compound, symmetry, case, theory, remark, result, experimental value
V2HfC2, Immm, -, DFT-r2SCAN, -, electronic density of states near the Fermi level (within about 0.4 eV) 0.364 states/eV per atom, -
In2SnGeBi2, Pm, -, DFT (LDA), -, electronic density of states near the Fermi level (within about 0.4 eV) 0.525 states/eV per atom, -
AuNiPt8, P4/m, -, MS-B86bl, -, electronic density of states near the Fermi level (within about 0.4 eV) 1.121 states/eV per atom; degree of spin polarisation around EF -7.76 %; maximum spin magnetic moment on a single atom 1.124 Bohr magnetons, -
InZnLuY, I4/mmm, -, rev-vdW-DF2, -, electronic density of states near the Fermi level (within about 0.4 eV) 0.645 states/eV per atom, -
MgZn3Zr4Rh4, I4mm, -, optB88-vdW, -, electronic density of states near the Fermi level (within about 0.4 eV) 0.624 states/eV per atom, -
primitive mixed CuAu SnZnCu2Se4, -, -, DFT-PBEsol, -, electronic density of states near the Fermi level (within about 0.4 eV) 0.198 states/eV per atom; maximum phonon frequency at Γ (simulation cell) 220.5 cm⁻¹, -
TaN, P63/mmc, -, optB88-vdW, -, electronic density of states near the Fermi level (within about 0.4 eV) 0.281 states/eV per atom, -
Ag2Ta3, Fmmm, -, r²SCAN+SOC, -, electronic density of states near the Fermi level (within about 0.4 eV) 0.584 states/eV per atom, -
Au, Fm-3m, -, DFT-PBEsol, -, electronic density of states near the Fermi level (within about 0.4 eV) 0.320 states/eV per atom; modulus of rigidity (Hill average) 24.49 GPa; Hill Young's modulus EH 70.22 GPa; elastic stiffness c11 193.9 GPa; elastic stiffness c12 166.8 GPa; elastic stiffness c44 36.39 GPa, "shear modulus 28 GPa (fcc, polycrystal), Young's modulus 77 GPa (298 K, commercial purity), C11 186 GPa (fcc), C12 162.98 GPa (single crystal, 296.5 K), C44 42 GPa (cubic, single crystal, 296.5 K)"
Ru4V7Nb, Cm, -, DFT-r2SCAN, -, electronic density of states near the Fermi level (within about 0.4 eV) 0.776 states/eV per atom; modulus of rigidity (Hill average) 106.8 GPa; Hill Young's modulus EH 279.7 GPa; maximum phonon frequency at Γ (simulation cell) 354.0 cm⁻¹; excess enthalpy over a mechanical mixture of I4/mmm V2Ru and I4/mmm Nb2Ru 25.72 meV/atom; Hill-averaged Poisson ratio 0.310, -
Al2Au3PdMg4, C2, -, optB86b-vdW, -, electronic density of states near the Fermi level (within about 0.4 eV) 0.334 states/eV per atom, -
Ni3O4, Cmmm, -, GAM, not the ground state; doubtful, electronic density of states near the Fermi level (within about 0.4 eV) 0.831 states/eV per atom, -
In3N2P, P3m1, -, DFT (LDA), -, electronic density of states near the Fermi level (within about 0.4 eV) 0.076 states/eV per atom, -
A15 Mo3Sn, Pm-3n, -, TM, -, electronic density of states near the Fermi level (within about 0.4 eV) 0.584 states/eV per atom, -
anti-CdI2-type Ta2C, -, -, HISS, -, electronic density of states near the Fermi level (within about 0.4 eV) 0.199 states/eV per atom, -
SnNi3, I4/mmm, -, AM05, -, electronic density of states near the Fermi level (within about 0.4 eV) 0.905 states/eV per atom, -
PdO2, Pa-3, -, SCAN, -, electronic density of states near the Fermi level (within about 0.4 eV) 0.683 states/eV per atom, -
ZrNbGe, I4/mmm, -, DFT-r2SCAN, -, electronic density of states near the Fermi level (within about 0.4 eV) 0.509 states/eV per atom; maximum phonon frequency at Γ (simulation cell) 288.7 cm⁻¹, -
PdAg, P4/nmm, 2/2 superlattice, DFT-r2SCAN, -, electronic density of states near the Fermi level (within about 0.4 eV) 0.675 states/eV per atom; directionally averaged bare plasma frequency 6.317 eV; basal-plane Drude plasma energy ħω_p 6.446 eV; unscreened plasma frequency along c 6.051 eV; ρ0λ averaged over transport directions 9.624 10⁻¹⁶ Ω m²; ρλ figure of merit for basal-plane transport 8.676 10⁻¹⁶ Ω m², -
TaSrP2O8, C2/m, "under biaxial strain of +2% in the (001) plane, other dimensions fixed", DFT-HSE06, -, electronic density of states near the Fermi level (within about 0.4 eV) 0.168 states/eV per atom; strain energy 6.099 meV/atom; half-trace of the in-plane stress tensor (compression negative) 3.390 GPa, -
Al2Ru3Mo, P4/mmm, -, DFT-r2SCAN, -, electronic density of states near the Fermi level (within about 0.4 eV) 0.585 states/eV per atom; maximum phonon frequency at Γ (simulation cell) 361.0 cm⁻¹, -
W2ZnMo3V6, Immm, -, r²SCAN+SOC, -, electronic density of states near the Fermi level (within about 0.4 eV) 0.770 states/eV per atom, -
VTa2C3, P4/mmm, -, HISS, -, electronic density of states near the Fermi level (within about 0.4 eV) 0.300 states/eV per atom, -
TaSTe, F-43m, -, mBEEF, -, electronic density of states near the Fermi level (within about 0.4 eV) 0.600 states/eV per atom, -